Simulation summary

Formula  Space group  Case  Functional  Result
tetragonal Ce$_2$Pd$_2$Pb(100) surface  P4/mbm  film thickness 3.9 Å  DFT (PBEsol)  WF 3.2 eV
monoclinic Ti$_6$AsPO  Cm  -  DFT (r2SCAN)  atomic volume 14 Å³ per atom